formula & space group & system & method & remark & result \\
\hline
monoclinic hafnium oxide & P2$_{1}$/c & barium-titanium pair (BaHf–TiHf), charge -3, spin 1/2, about C1 symmetry, nucleus: Hf with 7 O at 2.03 to 2.26 Å, 3.34 Å from the atom with the most spin & r2SCAN on HSE06 geometries & - & site spin magnetisation (Voronoi-cell integration) 0.007 electrons \\
zinc blende silicon carbide & - & gold incorporated on the silicon sublattice (AuSi), 3C polytype, charge -1, spin 1, about C3v symmetry, nucleus: Si with 4 C at 1.83 to 1.89 Å, 3.16 Å from the atom with the most spin, mean of 3 alike & hybrid DFT (HSE06) & the ground state is unsure & site spin magnetisation (Voronoi-cell integration) 0.002 electrons; spin-up minus spin-down s occupation in the atom's PAW sphere -0.002 electrons; p-projected spin magnetization within the atom's PAW sphere -0.004 electrons; d-orbital spin population in the atom's PAW sphere 0.006 electrons \\
silicon & - & gold-selenium pair (AuSi–SeSi), charge +2, spin 1/2, about Cs symmetry, nucleus: Se with 3 Si at 2.43 Å and 1 Au at 2.71 Å, part of the defect, 4.18 Å from the atom with the most spin & PBEsol on HSE06 geometries & - & site spin magnetisation (Voronoi-cell integration) 0.010 electrons \\